{"formula": "FeB", "sg": "P-6m2", "lab value": "FeB (Pnma): band gap = 0 eV (a metal, no gap)", "xc": "HSE06", "calculated band gap [eV]": 0.0}
{"formula": "hafnium trisulphide (HfS₃)", "sg": "#11", "case": "+1% [010] uniaxial strain", "lab value": "unstrained HfS3 (ZrSe3 type, P21/m): optical gap = 2.8 eV (optical absorption)", "xc": "rev-vdW-DF2", "calculated band gap [eV]": 1.2}